First-principles data

hydroxylated monoclinic HfO$_{2}$(001) surface (7.6 bridging OH/nm²), surface Hf atom (bonded to 6 O, and to N of the adsorbate; 1.0 Å below the adsorbate-free surface's top heavy atom) beside reacted ZrCp(NMe2)3 (turned into C11H24N3Zr (with H from the slab, on Hf and O)), 0.95 nm⁻² coverage
functional: r2SCAN+rVV10
remark: other products may be lower
length of the shortest hafnium–oxygen bond: 2.05 angstrom
largest bond length d(Hf–O): 2.28 angstrom
length of the Hf-N bond to the adsorbed species: 2.37 angstrom